DFT results

As2Se3 (C2/m) (under 3 GPa) was studied in rev-vdW-DF2 (remark: doubtful: the gap is so narrow that the bands may be inverted), where its effective mass of electrons equals 0.17 m₀. When As2Se3 (phase not stated) at ambient pressure is measured, the electron mass is 0.36 m_e.
Within r2SCAN+rVV10, C30H18 (P21/c) (at 4 GPa) is found to have an effective mass of electrons of 1.53 m₀.
Y3ScGa4O12 (Pm) was studied in PBEsol, where its effective mass of electrons equals 0.49 m₀.
ordered Zr0.75Ti0.25O2 (P-43m) (under 5 GPa) was studied in r2SCAN (remark: doubtful: two programs disagree under PBEsol), where its effective mass of electrons equals 2.00 m₀.